DFT results

r2SCAN+rVV10 predicts that the band of the bend of OH bonded to Hf and Si (one mode per cell) at the reacting site after the step Hf-O-H* + Ti(OMe)4 → Hf-O-Ti(OMe)3* + MeOH (earlier: HfCl4 binds at O-H and loses Cl as HCl, then H2O replaces the grafted group's Cl with OH, releasing HCl (three times)) on α-cristobalite SiO2(101) with 4.9 single silanols per nm² (1.6 nm² cell) (remark: such values missed their lab check in r2SCAN+rVV10; the product may have lower forms) has a harmonic vibrational frequency of 1015 cm^-1.